DFT results

compound, space group, case, theory, ΔE_sub [eV]
monoclinic Zr6N, C2/m, "substitutional As on the N site, site fraction 1/4", DFT-HSE06, 3.05